Calculated properties

(010) Zn2CdSe3 surface [Cc], 18.4-Å-thick slab by DFT-LDA (remark: doubtful: it includes the strain energy of another functional's geometry) → surface energy γ 0.47 J m-2